Calculated properties

[r2SCAN+rVV10] α-AlF3(01-12), six-coordinated site, reaction Al* + 3 F* + SiCl4(g) → Al vacancy + AlF2Cl(g) + SiFCl3(g) at a top Al atom (originally bonded to 6 F), 1.92 nm² supercell (remark: this method missed its lab check on which materials etch): overall reaction energy per atom removed = 5.43 eV
[ωB97M-V//r2SCAN+rVV10] SnF4(001) surface, reaction Sn* + 4 F* + 2 Hdmae(g) → Sn vacancy + SnF2(dmae)2(g) + 2 HF(g) (dmae = 2-dimethylaminoethoxide) at a top Sn atom (originally bonded to 6 F), 1.65 nm² supercell (remark: r2SCAN+rVV10 missed its lab check on which materials etch): overall reaction energy per atom removed = 3.00 eV